1. orthorhombic MnPt₂ [Cmcm, #63]: r2SCAN magnetic moment 0.00 μB per atom
2. Fe6OF11 [P1]: r2SCAN+U magnetic moment 0.06 μB per atom
3. orthorhombic La₆Fe₂Cu [Immm, #71]: r2SCAN magnetic moment 0.03 μB per atom
4. orthorhombic Fe₂IrPt [Cmmm, #65]: r2SCAN magnetic moment 0.00 μB per atom
5. monoclinic CoRh₃Sb₄ [Pm, #6]: r2SCAN magnetic moment 0.00 μB per atom
6. monoclinic RbPaSe₂Cl [P2₁/m, #11]: r2SCAN+rVV10 magnetic moment 0.00 μB per atom
7. tetragonal CaMg₁₄FeO₁₆ [P4/mmm, #123]: r2SCAN+U magnetic moment 0.00 μB per atom
8. VFe2Pd6 [C2/m]: r2SCAN magnetic moment 0.59 μB per atom
9. monoclinic W₂Fe₃Ir₄ [C2/m, #12]: r2SCAN magnetic moment 0.92 μB per atom
10. tetragonal ZnMnSnO₄ [P4₁22, #91]: r2SCAN+U magnetic moment 0.00 μB per atom
11. trigonal CaBiRhO₆ [P-31c, #163]: r2SCAN magnetic moment 0.00 μB per atom
12. trigonal Ti₃FeCo₂ [P-3m1, #164]: r2SCAN magnetic moment 0.30 μB per atom
13. monoclinic K₃Li₂F₇ [P2/m, #10]: r2SCAN magnetic moment 0.17 μB per atom
14. PuTaO6 [C2/m]: r2SCAN magnetic moment 0.00 μB per atom
15. monoclinic SrZnNpO₅ [C2/c, #15]: r2SCAN magnetic moment 0.00 μB per atom
16. tetragonal SrScGe [P4/nmm, #129]: r2SCAN magnetic moment 0.33 μB per atom
17. orthorhombic KPdUSe₃ [Cmcm, #63]: r2SCAN+rVV10 magnetic moment 0.00 μB per atom
18. Fe2VS4 [Cm]: r2SCAN magnetic moment 0.00 μB per atom
19. tetragonal La₆PdZn [I4/mmm, #139]: r2SCAN magnetic moment 0.00 μB per atom
20. cubic MoFe₄Cu [F-43m, #216]: r2SCAN magnetic moment 1.20 μB per atom
21. MnGeOTe [P21/m]: r2SCAN magnetic moment 0.00 μB per atom
22. tetragonal VNi₆Pd [P4/mmm, #123]: r2SCAN magnetic moment 0.15 μB per atom
23. orthorhombic Pb₂HgNpO₈ [Cmmm, #65]: r2SCAN magnetic moment 0.00 μB per atom
24. rhombohedral BaAg₆F₁₂ [R-3m, #166]: r2SCAN magnetic moment 0.00 μB per atom
25. tetragonal Co₃RuAl₄ [P4/mmm, #123]: r2SCAN magnetic moment 0.00 μB per atom
26. tetragonal LaY₉In₂ [P4/mmm, #123]: r2SCAN magnetic moment 0.00 μB per atom
27. rhombohedral K₂SrZn₃F₁₂ [R-3m, #166]: r2SCAN magnetic moment 0.11 μB per atom
28. Cr2B [Fddd]: r2SCAN magnetic moment 0.00 μB per atom
29. cubic CePtSb [F-43m, #216]: r2SCAN+rVV10 magnetic moment 0.33 μB per atom
30. Cu11Mg4O15 [Pmm2]: r2SCAN+U magnetic moment 0.00 μB per atom
31. BiCrUO6 [P-31c]: r2SCAN+U magnetic moment 0.00 μB per atom
32. orthorhombic ZrTi₅Pd₆ [Cmmm, #65]: r2SCAN magnetic moment 0.02 μB per atom